Compound  System  Method  Remark  Mo 3d5/2 binding energy (referenced to the Fermi level, calibrated to one measured line) [eV]  Mo 3d5/2 CLS relative to the substrate component [eV]  Initial-state contribution to the Mo 3d5/2 core-level shift relative to the substrate peak [eV]  Screening component of the substrate-referenced molybdenum 3d5/2 binding-energy shift [eV]
Mo(110) surface with a 1/2 ML (2×1) oxygen overlayer in threefold sites  surface Mo atom (bonded to O and 10 Mo, and to O of the adsorbate; 1.1 Å below the adsorbate-free surface's top heavy atom; one of 2 alike) beside reacted SiMe3(OEt) (split into C3H9Si (on O) and C2H5O (on Mo)), coverage = 0.89/nm2  r2SCAN ΔSCF on r2SCAN+rVV10 geometries  its lab check passed, but had no case like this; other products may be lower  228.15  0.26  0.40  -0.14